[PBEsol+D3] As1 Bi1 Cs2 Li1 Na3 (No. 6) (remark: doubtful: the gap is so narrow that the bands may be inverted): electron effective mass = 0.07 mₑ
[r2SCAN meta-GGA] Ba1 Ca1 Hg1 Sb2 (No. 36): electron effective mass = 0.14 mₑ
[optB86b-vdW] ordered HfS₀.₂₅Se₁.₇₅ (No. 156): electron effective mass = 0.46 mₑ
[TPSS] Cs1 Na1 O1 (No. 129): electron effective mass = 0.39 mₑ
[DFT (PBEsol)] Al2 Ca2 Mg1 Se6 (No. 1): electron effective mass = 0.31 mₑ
[DFT-LDA] Br2 Cl4 Cs2 Te1 (No. 139): electron effective mass = 0.54 mₑ
[r²SCAN+D3(BJ)-ATM] K1 Sc1 Te2 (No. 166): electron effective mass = 0.64 mₑ
[HSE06 hybrid DFT] B6 Ga2 N5 P3 (No. 156) (remark: doubtful): electron effective mass = 0.43 mₑ
[r2SCAN meta-GGA] Au1 Ca2 O6 Y1 (No. 225) (remark: doubtful): electron effective mass = 0.48 mₑ
[rev-vdW-DF2] Ga1 Se3 Y1 (No. 156) (remark: doubtful: the gap is so narrow that the bands may be inverted): electron effective mass = 0.14 mₑ
[LDA (VWN)] Li1 Se2 Y1 (No. 164): electron effective mass = 0.50 mₑ
[r2SCAN meta-GGA] In2 N5 P1 Si2 Sr2 (No. 1): electron effective mass = 0.32 mₑ